DFT results

We ran r2SCAN meta-GGA on an O atom (bonded to 1 In, 2 Ga and 1 Zn; 3.22 Å from the defect) at interstitial H (charge +1; as a hydroxyl; nearest metals In at 2.6 Å, In at 2.6 Å, Zn at 2.8 Å, Ga at 3.0 Å and Ga at 3.0 Å) in InGaZnO<sub>4</sub> (amorphous, low density, 5.53 g/cm³) (remark: such values missed their lab check; a learned potential made the glass) and found that its quadrupole coupling C_Q of ¹⁷O is 3.92 MHz and its field-gradient asymmetry η is 0.21.